crystal	space group	system	functional	remark	⁶⁷Zn isotropic hyperfine interaction A_iso [MHz]	⁶⁷Zn anisotropic hyperfine constant b (A∥ = a + 2b) [MHz]
zincite (ZnO)	-	Cu_Zn–H_i complex, charge +1, spin 1/2, about Cs symmetry, nucleus: Zn with 4 O at 1.97 to 2.02 Å, 3.56 Å from the atom with the most spin	PBEsol on HSE06 geometries	the isotropic part lacks core polarization	-0.03	1.21
InGaZnO4	P2/m	Li_Zn–Si_Ga complex, Ga and Zn ordered in rows, charge +1, spin 1/2, about C1 symmetry, nucleus: Zn with 4 O at 1.97 to 2.03 Å, 2.03 Å from the atom with the most spin	r2SCAN on HSE06 geometries	the isotropic part lacks core polarization	-14.5	-1.21